First-principles data

Al$_7$BN$_8$ (space group Cm), Au dopant on a B site (Au$_{B}$), ordered phase of the alloy | DFT (r2SCAN) | nearest-neighbor Au-N distance (charge state +2): 2.08 angstrom | Au off-site displacement, q = +2: 0.23 angstrom | nearest-neighbor Au-N distance (charge state -1): 2.18 angstrom | Au off-site displacement, q = -1: 0.16 angstrom | nearest-neighbor Au-N distance (charge state -2): 2.24 angstrom | Au off-site displacement, q = -2: 0.17 angstrom